Calculated properties

We ran DFT-PBEsol on interstitial H diffusion in sinoite (Si2N2O) (path: the lowest for long-range travel along one line, charge -1) (remark: not checked against measurements) and found that its barrier height for migration is 0.74 eV.
We ran DFT-r2SCAN on W migration by the vacancy mechanism in Hf (P63/mmc) (on Hf's site, paired with a vacancy of Hf) (remark: not checked against measurements) and found that its activation energy for migration within the (001) plane is 0.93 eV, its Em (3D), upper bound is 1.07 eV, its maximum saddle-point energy of the dopant-moving jumps, with the lowest dopant–vacancy pair as zero is 0.93 eV and its impurity–vacancy binding energy (positive if attractive) is 0.18 eV.